Calculations on MgZr2 in R-3m with DFT (r2SCAN) yield a dip position in the reflection spectrum of 560 nm and a reflectance R(λ_dip) of 57 %.